compound & space group & system & method & remark & result \\
\hline
tetragonal ZrO2 (P42/nmc) whose cation sites are 6.25% La and 3.12% Ce and whose O sites are 1.56% vacant for charge compensation & - & σ = 0, single SQS configuration, Zr29La2CeO63 & GGA-PBEsol & not checked against measurements & mean high-frequency relative permittivity 5.61 \\
the reaction RuF5* + Si(CH3)3* → RuF4* + SiF(CH3)3* on Ru(0001) & - & - & RPBE//rev-vdW-DF2 & this method puts whole depositions too far uphill & reaction energy with each species adsorbed separately -1.18 eV \\
a-InGaZnO4 (cooling rate 270 K/ps) & - & O atom (of a hydroxyl; neighbours Zn at 2.01 Å (which has 4 O), Zn at 2.06 Å (4 O), In at 2.34 Å (6 O); H at 0.968 Å; 0.97 Å from the defect) at interstitial H (charge -1; as a hydroxyl; nearest metals Zn at 2.6 Å, Zn at 2.7 Å, Zn at 2.8 Å, In at 2.9 Å and In at 3.3 Å) & HSE06 on r2SCAN geometries & such values missed their lab check; a learned potential made the glass; metals trap two of the electrons, and in HSE06 such forms are almost never as stable as charge +1; includes a lasting rearrangement of the glass & ¹⁷O NMR quadrupolar coupling parameter C_Q -6.70 MHz; η (EFG) 0.50 \\
the aqueous cleavage of the Ge-Si bond of Ge(GeH3)2(OH)-SiH3 (a cluster model of SiGe) by F⁻ & - & 3 further explicit waters, etchant at 1 mol/L, direct path with no adduct & PBE0-D3(BJ)/SMD//B3LYP-D4 & this method missed its lab check; ωB97M-V's barriers for Ge and SiGe are far above those from measured etch rates & maximum Gibbs energy rise from the reactants or any minimum to a later transition state at 25 °C 140.6 kJ mol⁻¹; log10 of the reaction rate per bond in 1/s from the Eyring equation at 25 °C with 1 M etchant -11.8 \\
bare Cu2O(111) surface & - & ordered monolayer of the thiol C6H6S (R-SH → RS* + H*, R = phenyl, H* on a surface anion), Γ = 4.84 molecules nm⁻², 3/cell & rev-vdW-DF2 & a non-stoichiometric surface may be more stable; the molecules pull a cation off the surface, and may etch it & number of adsorbate–surface bonds averaged over the molecules 2 per molecule; mean bond length between adsorbate S and surface Cu 2.17 angstrom \\
amorphous-phase HfO2 & - & one Kr atom, in the ring of 4 Hf and 4 O forming one cell's limiting constriction, whose centre lies 1.99 Å from the nearest atom of the undistorted network, shortest contact 2.47 Å for Kr···O & PBE0-D3(BJ) on r2SCAN+rVV10 geometries & not checked against measurements; a learned potential made the glass; bonds of the glass change; a lower path may be missing & energy barrier for permeation from the gas phase to the highest saddle point on the most favourable path through the glass 5.83 eV; bottleneck energy of the easiest diffusion path through the glass, relative to the most stable site 3.75 eV \\
GaN (gallium mononitride) & - & Ge–vacancy defect pair (Ge_{Ga}–v_{Ga}), charge -1, spin 1/2, about Cs symmetry, nucleus: Ge with 4 N at 1.79 to 1.91 Å, part of the defect, 5.12 Å from the atom with the most spin & PBEsol on HSE06 geometries & the isotropic part lacks core polarization & isotropic ⁷³Ge hyperfine constant 0.15 MHz; ⁷³Ge anisotropic hf coupling A_aniso (A∥ = A_iso + 2A_aniso) -0.04 MHz \\
rutile TiO2 supercell (8 formula units) with 1 Al substituting for Ti and 1 F for O & - & fully strained single-domain (101) epilayer on SnO2, lowest-energy configuration sampled, SG P1, axes as in ideal rutile, at 0 K and constant strain & GGA-PBEsol & the same calculation in r2SCAN+rVV10 missed its lab check; for one orientation of the dopants; the cell is polar, so this may be a frozen ferroelectric's response; undoped rutile TiO2 comes out much too soft & minimum eigenvalue of the total (electronic + ionic) dielectric tensor 38.2; median eigenvalue of the static permittivity tensor εs 58.1; maximum principal static relative permittivity 109 \\
rutile TiO2 with 2 Lu for Ti and 1 O vacancy in 8 formula units & - & lowest arrangement found, stress-free, space group Imm2, the ideal rutile cell's axes a ≤ b & GGA-PBEsol & the same calculation in PBEsol on the r2SCAN+rVV10 structure missed its lab check & ε∞ along a 5.42; optical dielectric constant along the b axis 5.42; c-axis electronic dielectric constant 5.99 \\
C2H4* dissociation to CH2CH* + H* on the RhAl(110) surface exposing both Al and Rh & - & - & optB88-vdW//rev-vdW-DF2 & not checked against measurements & reaction energy with each species adsorbed separately 0.37 eV \\
RuO2 (ruthenia) & P42/mnm & H trapped at a vacancy of O, H adjacent to 3 Ru and 1 O & r²SCAN & run without spin, though r2SCAN would give the crystal moments & energy quantum of the softest of the three localised hydrogen vibrations with the host held fixed 89 meV; H LVM energy (middle of 3 modes, fixed host) 118 meV; ħω_max of the three H modes (fixed host) 158 meV \\
conversion of adsorbed Mo(NH2)F6 to adsorbed Mo(HF)(NH)F5 on Mo/N-terminated β-Mo2N(001) & - & - & rev-vdW-DF2 & this method missed its lab check; only an estimate, as no saddle converged & activation barrier relative to the adsorbed reactant 1.14 eV \\
gaseous AlCl2(OH2) & - & name: aquadichloroaluminium & CCSD(T)//ωB97X-D3(BJ) & not checked against measurements & vertical ionisation energy (VIE) 7.77 eV; IP_ad 6.27 eV; vertical electron affinity (VEA) 1.02 eV; adiabatic electron affinity (anion is a weakly bound complex of fragments) 1.96 eV; vertical detachment energy of the anion (weakly bound fragments) 3.33 eV \\
isolated system of one neutral phosphorus atom and one neutral scandium atom & - & head-on approach along the lowest potential curve found, at the stated c.m. energy & scalar-relativistic ωB97M-V & not checked against measurements & r_min at 1000 eV 0.444 angstrom; r_min at 3000 eV 0.2879 angstrom \\
polar orthorhombic (Pca21) HfO2 with Lu on 12.5% of the cation sites and Nb on 12.5% of the cation sites & - & stress-free, one quasi-random Hf24Lu4Nb4O64 cell, uniform polarization reversal through the tetragonal structure & r2SCAN+rVV10 & this method missed its lab check; real films switch at far lower fields & homogeneous-switching coercive field from the path's steepest slope, forward 13.4 MV/cm; intrinsic coercive field from the maximum slope of the switching path, backward 15.2 MV/cm \\
unsupported 5-cation-layer ZrO2 (-111) slab cleaved from the monoclinic P21/c phase & - & exchange of one O for 2 F on both faces, 1 per face per 44 Å² cell & r2SCAN on r2SCAN+rVV10 geometries & not checked against measurements & γ_surf (mean of both faces, relative to the crystal and free HF and H2O at 0 K) 0.27 J/m²; formation energy relative to bulk monoclinic P21/c and gas-phase HF and H2O at 0 K 73.4 meV per cation; E(products) − E(reactants) per O replaced by 2 F when the clean slab reacts with HF and liberates H2O -2.424 eV; absolute electrostatic potential energy difference between the vacuum regions on either side of the slab 0.00 eV \\
Al3Nb (niobium trialuminide) & I4/mmm & randomly placed Nb vacancies, D0_22 phase, defects on 48% of Nb sites, or 12.0 per 100 total sites & GGA-PBEsol & a cell changed shape, which a film might not allow & g(EF), electronic density of states per atom at the Fermi level 0.37 states/(eV atom) \\
isolated system of one neutral lithium atom and one neutral tellurium atom & - & head-on approach along the lowest potential curve found, at the stated c.m. energy & scalar-relativistic Hartree-Fock & not checked against measurements & r_min at 1000 eV 0.3375 angstrom; r_min at 3000 eV 0.2044 angstrom \\
Ba-doped polar orthorhombic HfO2 (Pca2₁) with Ba on 3.12% of cation sites and charge-compensating vacancies on 1.56% of O sites & - & biaxially strained (-1%) (001) film, single Hf31BaO63 SQS, coherent polarization reversal, O-crossing path through Pbcm (cation planes traversed) & r2SCAN+rVV10 & not checked against measurements & energy barrier for polarization reversal 152.9 meV per formula unit; reaction energy of polarization switching, E_final − E_initial, without dopant rearrangement -0.1 meV per formula unit; Ps along c (ΔP/2) 63.9 μC cm⁻² \\
fragmentation of adsorbed Mo(C6H6)2 into Mo(C6H6) and C6H6 adspecies on Si-terminated Mo3Si(110) & - & - & harmonic transition-state theory on r2SCAN+rVV10//rev-vdW-DF2 & the same calculation in rev-vdW-DF2 missed its lab check on barriers; the path may rise further; only an estimate, as no saddle converged & log10 of the forward rate constant in s⁻¹ at 200 °C -10.8; log10 of the forward rate constant in s⁻¹ at 300 °C -6.5; log10 of the forward rate constant in s⁻¹ at 400 °C -3.5; log10 of the backward rate constant in site⁻¹ s⁻¹ at 300 °C and unit coverages -27.0; log10 of the reaction probability per incident gas molecule at 300 °C -13.6 \\
the aqueous cleavage of the Si-Si bond of SiH(SiH3)2-SiH3 (a cluster model of silicon) by two HF & - & 3 further explicit waters, etchant at 1 mol/L, its parts already together, associative path & PBE0-D3(BJ)/SMD//B3LYP-D4 & this method missed its lab check & maximum Gibbs energy rise from the reactants or any minimum to a later transition state at 25 °C 139.8 kJ mol⁻¹; log10 of the pseudo-first-order Eyring rate constant per bond in s⁻¹ at 25 °C and 1 mol/L preassociated etchant -11.7 \\
the gas-phase reaction MoCpEt(CO)3 + H2 → MoCpH(CO)3 + C2H6 & - & - & ωB97M(2)//PBE0-D3(BJ) & not checked against measurements; oxidative addition wasn't searched & enthalpy of activation at 298 K (one step, relative to separated reactants) 201.2 kJ mol⁻¹ \\
reactant complex of the gas-phase reaction HfCpCl3 + SiH3OSiOSiH3 → Hf(SiCl(OSiH3)2)CpCl2 & - & singlet; second reactant: a molecular model of a twofold Si, which is a silylene; surface modeled: silica & ωB97X-D3(BJ) & - & entropy change from the isolated reactants at 298 K and 1 bar -220.2 J/(mol K); length of the additional Hf-O bond between the two reactants 2.19 angstrom; order of the additional hafnium-oxygen bond between the two reacting species from Mayer analysis 0.42; net charge of the first reactant fragment from Hirshfeld population analysis 0.07 e \\
gaseous OSiMe3 & - & name: trimethylsiloxyl radical & ωB97X-D3(BJ) & - & ZPE correction 3.084 eV \\
monoclinic (P21/c) ZrO2 with Lu on 6.25% of the cation sites and compensating vacancies on 1.56% of the O sites & - & clamped to the polar phase's (001) plane at 0% biaxial strain, in its own lowest orientation, one quasi-random Zr30Lu2O63 cell & r2SCAN+rVV10 & not checked against measurements & mean static relative permittivity at constant strain 19.3; strain-clamped static relative permittivity normal to the film, longest cell axis out of plane and unique twofold axis in plane 16.3; mean high-frequency relative permittivity 4.84; minimum principal value of the static relative permittivity tensor at fixed strain 16.0; intermediate principal component of the static permittivity tensor (clamped) 20.6; maximum principal value of the clamped static dielectric tensor (constant strain) 21.4 \\
the gas-phase dissociative electron attachment e⁻ + HfCl4(SMe2) → HfCl3(SMe2)⁻ + Cl & - & - & PBE0-D3(BJ)//ωB97X-D3(BJ) & not checked against measurements; a ground state's spin is unsure & thermodynamic threshold (T = 0 K) 4.39 eV \\
α-cristobalite SiO2(101) surface with 4.9 single silanol groups per nm² & - & O atom (in Cl2HHfO2; bonded to H, O and Hf) of the adsorbed product of the step O-HfCl3* + H2O2 → O-HfCl2(OOH)* + HCl (earlier: HfCl4 binds at O-H and loses Cl as HCl), 0.61 nm⁻² coverage & r2SCAN ΔSCF on r2SCAN+rVV10 geometries & its lab check passed, but had no case like this; the product may have lower forms & initial-state O 1s chemical shift referenced to the substrate signal 2.97 eV \\
amorphous multicomponent oxide with In, Ga and Zn cations in a mole ratio of 4:1:1 & - & In atom (bonded to 5 O; 3.96 Å from the defect) at interstitial H (charge +1; as a hydroxyl; nearest metals In at 2.7 Å, In at 2.7 Å, In at 2.8 Å, In at 3.0 Å and In at 3.1 Å) & r²SCAN & such values missed their lab check, which had only other elements; a learned potential made the glass; the structure isn't a minimum in HSE06; includes a lasting rearrangement of the glass & ¹¹⁵In quadrupolar coupling constant C_Q 208 MHz; η (EFG) 0.52 \\
wet-etch step in which aqueous OH⁻ cleaves the SiC or SiCO model cluster Si(OH)3-CH2SiH3 at the Si-C bond & - & microsolvated by 2 extra waters, 1 mol/L etchant, associative route & r2SCAN-D4/SMD//B3LYP-D4 & this method missed its lab check & maximum Gibbs energy rise from the reactants or any minimum to a later transition state at 25 °C 97.5 kJ mol⁻¹; log10 of the reaction rate per bond in 1/s from the Eyring equation at 25 °C with 1 M etchant -4.3 \\
Hacac adsorbed on Si-terminated MnP-type RhSi(011) (axes b < a < c) & - & Hacac: acetylacetone (enol) & detailed balance with unit sticking on optB88-vdW//rev-vdW-DF2 & the same calculation in rev-vdW-DF2 missed its lab check on binding energies & common logarithm of the desorption rate coefficient k_des in s⁻¹ at 200 °C 2.6; common logarithm of the desorption rate coefficient k_des in s⁻¹ at 300 °C 5.3; common logarithm of the desorption rate coefficient k_des in s⁻¹ at 400 °C 7.2 \\
amorphous multicomponent oxide with In, Ga and Zn cations in a mole ratio of 1:1:4 & - & O atom (bonded to 1 In, 1 Ga and 2 Zn at 1.86 to 2.23 Å), undefected host, quenched structure no. 3 & LAK on r2SCAN geometries & such values missed their lab check; a learned potential made the glass & ¹⁷O NMR quadrupolar coupling parameter C_Q 3.45 MHz \\
the gas-phase dissociation GaMe(AsH3) → GaMe + AsH3 & - & - & ωB97M-V//ωB97X-D3(BJ) & not checked against measurements & bond cleavage energy at 0 K 0.08 eV \\